Computed values

We ran hybrid DFT (HSE06) on Sr2Sn2Se3S (Cm) and found that its mixing energy relative to SrSnS2 and SrSnSe2 in the Cm structure is -3.056 meV/atom.